La5Ta2O12 (No. 12); r2SCAN meta-GGA; energy gain ΔE of the lowest spin order identified, collinear or noncollinear, vs. the candidate's own order: 0.0 meV per magnetic atom; stabilisation energy of non-collinear magnetic order at fixed crystal structure: 0.0 meV per magnetic atom; energy gain of noncollinear order over the lowest collinear state: 0.0 meV per magnetic atom; noncoplanar energy gain ΔE vs. the lowest collinear or coplanar spin arrangement: 0.0 meV per magnetic atom; EFM − E_min (minimum over collinear and non-collinear orders): 9 meV per magnetic atom; net magnetization after relaxing the spin orientations: 0.00 T
CuIn2Si2N5 (No. 4); r2SCAN meta-GGA; magnetic moment: 0.00 μB per atom
strontium vanadate fluorapatite (Sr5V3O12F); GW (G₀W₀@r2SCAN); calculated bandgap energy: 6.86 eV
Cu2AuGe (No. 123); r2SCAN meta-GGA; magnetic moment: 0.00 μB per atom
SmIn5Al6O18 (Pmc21); HSE06 hybrid DFT; volume per atom: 9.9 Å³/atom
CsHgF2 (No. 129); r2SCAN meta-GGA; ρ_calc: 6.33 g/cm3; decomposition energy ΔEd (compound minus competing phases): 35 meV per atom; cohesive energy of the solid: 2.80 eV per atom
HfTi4Mn2 (R-3m); r2SCAN meta-GGA; modulus of rigidity (G): 57 GPa; Young's modulus E: 144 GPa
ScZr3N5 (No. 63); r2SCAN meta-GGA; calculated bandgap energy: 0.12 eV